First-principles data

[optB86b-vdW on r²SCAN geometries] Ni3Si in Pm-3m, vacancy-assisted La migration, on the Ni sublattice, in a pair with one Ni vacancy (remark: the same calculation in r2SCAN missed its lab check; an upper bound): activation energy of diffusion at a fixed vacancy concentration = 0.24 eV
[optB86b-vdW on r²SCAN geometries] OsAl in Pm-3m, vacancy-assisted Cd migration, on the Os sublattice, in a pair with one Os vacancy (remark: the same calculation in r2SCAN missed its lab check; an upper bound): activation energy of diffusion at a fixed vacancy concentration = 2.69 eV
[optB86b-vdW on r²SCAN geometries] RuTi in Pm-3m, vacancy-assisted Zr migration, begun from Zr on an Ru site and an Ru vacancy, lowest pair configuration with Zr relocated to an Ti site (remark: the same calculation in r2SCAN missed its lab check; a structure wasn't relaxed in its final electronic state; may not be converged with the cell's size; an upper bound): activation energy of diffusion at a fixed vacancy concentration = 3.86 eV
[RPBE on r²SCAN geometries] TaN in P-62m, vacancy-assisted K migration, on the Ta sublattice, in a pair with one Ta vacancy (remark: the same calculation in r2SCAN missed its lab check; may not be converged with the cell's size): activation energy of diffusion at a fixed vacancy concentration = 3.95 eV
[RPBE on r²SCAN geometries] ZrC in Fm-3m, vacancy-assisted Nb migration, on the Zr sublattice, in a pair with one Zr vacancy (remark: the same calculation in r2SCAN missed its lab check; a lower path may be missing; may be too low, as another hop didn't converge): activation energy of diffusion at a fixed vacancy concentration = 4.70 eV
[PBEsol on r²SCAN geometries] IrO2 in P42/mnm, vacancy-assisted Ca migration, on the Ir sublattice, in a pair with one Ir vacancy (remark: the same calculation in r2SCAN missed its lab check; a structure wasn't relaxed in its final electronic state): activation energy of diffusion at a fixed vacancy concentration = 4.48 eV
[RPBE on r²SCAN geometries] Ta2N in P-31m, vacancy-assisted Ir migration, on the Ta sublattice, in a pair with one Ta vacancy (remark: the same calculation in r2SCAN missed its lab check): activation energy of diffusion at a fixed vacancy concentration = 2.66 eV
[RPBE on r²SCAN geometries] W2C in P-31m, vacancy-assisted Rh migration, on the W sublattice, in a pair with one W vacancy (remark: the same calculation in r2SCAN missed its lab check): activation energy of diffusion at a fixed vacancy concentration = 2.63 eV
[r²SCAN] RhAl in Pm-3m, Nb migration by the vacancy mechanism, on Al's site, paired with a vacancy of Al (remark: this method missed its lab check): activation energy of diffusion at a fixed vacancy concentration = 2.84 eV
[optB86b-vdW on r²SCAN geometries] NbC in Fm-3m, vacancy-assisted Os migration, on the Nb sublattice, in a pair with one Nb vacancy (remark: the same calculation in r2SCAN missed its lab check): activation energy of diffusion at a fixed vacancy concentration = 4.14 eV
[optB86b-vdW on r²SCAN geometries] Mo2C in Pbcn, vacancy-assisted Ir migration, on the Mo site, paired with a V_Mo, axes a < c < b (remark: the same calculation in r2SCAN missed its lab check): activation energy of diffusion at a fixed vacancy concentration = 2.26 eV
[PBEsol on r²SCAN geometries] PtAl2 in Fm-3m, vacancy-assisted Mn migration, on the Al sublattice, in a pair with one Al vacancy (remark: the same calculation in r2SCAN missed its lab check): activation energy of diffusion at a fixed vacancy concentration = 0.92 eV